- cubic cadmium telluride (space group F-43m, #216), sheared along [001] on (110), cell otherwise free to relax: r2SCAN meta-GGA distance between the Cd-Te neighbours that the load stretches most (at 0% shear strain) 2.838 Å, distance between the Cd-Te neighbours that the load stretches most (at 1.4% shear strain) 2.842 Å, distance between the Cd-Te neighbours that the load stretches most (at 3.5% shear strain) 2.848 Å, distance between the Cd-Te neighbours that the load stretches most (at 7% shear strain) 2.860 Å, distance between the Cd-Te neighbours that the load stretches most (at 10.5% shear strain) 2.872 Å, distance between the Cd-Te neighbours that the load stretches most (at 14% shear strain) 2.885 Å